First-principles data

According to vdW-DF-cx, ordered ZrTe0.5Se0.5 in Pmc21, no. 26 (remark: doubtful: the cell and its end members may not have kept one structure) has a ΔE_mix vs. Pnma ZrTe and Pnma ZrSe of 55.90 meV/atom.
At the PBEsol level, ordered ZrTe0.75Se0.25 in Pm, no. 6 (remark: doubtful: the cell and its end members may not have kept one structure) shows a ΔE_mix vs. Pnma ZrTe and Pnma ZrSe of 33.02 meV/atom.